Computed values

According to DD-PBE0 on HSE06 geometries, the Ba-Ta pair (Ba_Hf–Ta_Hf) in baddeleyite-type HfO2 (charge 0, spin 1/2, about C1 symmetry, nucleus: Ta with 7 O at 1.85 to 2.24 Å, part of the defect, 4.68 Å from the atom with the most spin) (remark: transition-metal guests' couplings missed their lab check; this charge is never the stable one; the PAW potential made test molecules' isotropic parts too large; the isotropic part lacks core polarization) has an isotropic hyperfine interaction parameter for tantalum-181 of -0.66 MHz.